At the r2SCAN+rVV10 level, the etch step (*Si)(*SiH)2SiH + H2O(g) → (*Si)(*SiH)SiH(OH) + *SiH2 (H2O breaking the Si-Si chain bond) on hydrogen-terminated silicon (110) with one Si-H bond per top-layer atom (1.25 nm² surface cell) shows a zero-point energy correction to the barrier relative to the adsorbed reactant of -0.07 eV, a ΔE_ZPE of the transition state vs. separated reactants of -0.04 eV, a ZPE correction to the reactant adsorption energy of 0.03 eV and a ZPE correction to the reaction energy (separated reactants → product) of 0.02 eV. At the r2SCAN+rVV10 level, the etch step (*O)3Si(OH) + HCl(g) → (*O)3SiCl + H2O(g) (HCl replacing OH) on amorphous SiO2 terminated with free OH groups at 1.4 per nm² (Si site with initial Si-O bond lengths of 1.62, 1.64, 1.64 and 1.66 Å, cleavage of the 1.62 Å bond, 1.45 nm² surface cell) (remark: one patch of a glass that a learned potential made; one site of one small amorphous model; other bonds change too; the surface is metastable, as it has a lower form) shows a zero-point energy correction to the barrier relative to the adsorbed reactant of 0.03 eV, a ΔE_ZPE of the transition state vs. separated reactants of 0.09 eV and a ΔZPE of reaction (isolated reactants to isolated products) of 0.05 eV.